| Crystal | Case | Method | Remark | Defect level (+4/+2) above EV of 4H-SiC [eV] |
|---|---|---|---|---|
| an O vacancy with added 2 H near the interface of SiO2 on 4H-SiC(11-20) | 0.6 Å into the amorphous SiO2 from interface 1 | HSE06 | one site in one model; one charge is only metastable; the passivant doesn't stay bonded at the defect; a nearby site is lower; a lower state of another sort isn't counted; this method missed its lab check | -1.33 |